First-principles data

Q: What does LAK on r2SCAN geometries give for an O atom (bonded to 1 In and 2 Ga; 2.71 Å from the defect) at interstitial H (charge -1; as a hydroxyl; nearest metals Zn at 2.3 Å, Ga at 2.3 Å, In at 2.5 Å, Ga at 2.8 Å and In at 2.8 Å) in melt-quenched amorphous InGaZnO4 (quench rate 3 K/ps) (remark: such values missed their lab check; a learned potential made the glass; it may ionize in a larger cell; metals trap two of the electrons, and in HSE06 such forms are almost never as stable as charge +1)?
A: The ¹⁷O C_Q is 5.35 MHz.